Computed values

Task: estimate the GGA-PBEsol result for BeCd$_{6}$Se$_{7}$ (R3).
Answer: elastic stiffness coefficient c$_{13}$ 38.28 GPa, elastic stiffness coefficient c$_{33}$ 91.99 GPa, elastic stiffness coefficient c$_{44}$ 16.29 GPa, Hill-averaged Poisson ratio 0.349, longitudinal sound speed in the polycrystalline material 3.779 km s⁻¹ and transverse acoustic velocity v$_{T}$ in polycrystalline form 1.821 km s⁻¹